Calculated properties

SrB3PO8 (P212121, no. 19); r2SCAN meta-GGA; calculated energy band gap 6.69 eV
phosphorus pentoxide (I213, no. 199); DD-r2SCANH; calculated energy band gap 11.03 eV; vs experiment: P2O5 (amorphous): optical gap 8.6 eV (UV absorption edge)